[DFT (PBE)] Fe₃AlO₆ (space group R3), under uniaxial strain of -0.8% in the [0001] direction: length of lattice vector a = 4.985 Å, unit-cell edge length c = 13.60 Å, calculated density = 4.943 g/cm3, average nearest-neighbor distance ⟨dNN⟩ = 1.912 Å, shortest Al nearest-neighbour distance = 1.884 Å, maximum distance from Al to its first-shell neighbors = 1.980 Å
[DFT (PBEsol)] Na2LiNi3O6 (space group P-1), -1.5% biaxial strain in the (010) plane: length of lattice vector a = 2.940 Å, cell length b = 6.119 Å, unit-cell edge length c = 6.514 Å, calculated density = 4.902 g/cm3, average nearest-neighbor distance ⟨dNN⟩ = 1.958 Å, shortest Na nearest-neighbour distance = 2.201 Å
[r2SCAN meta-GGA] ZrTi₅N₆ (space group C2/m), biaxially strained by -1% in the (001) plane: length of lattice vector a = 5.223 Å, cell length b = 9.050 Å, unit-cell edge length c = 5.304 Å, calculated density = 5.816 g/cm3, average nearest-neighbor distance ⟨dNN⟩ = 2.099 Å, shortest N nearest-neighbour distance = 2.073 Å
[DFT (PBEsol)] ordered NiGe₀.₅Si₀.₅ (space group P2₁), biaxially strained by -1.2% in the (001) plane: length of lattice vector a = 4.531 Å, cell length b = 4.471 Å, unit-cell edge length c = 4.688 Å, calculated density = 7.629 g/cm3, average nearest-neighbor distance ⟨dNN⟩ = 2.352 Å, shortest Si nearest-neighbour distance = 2.326 Å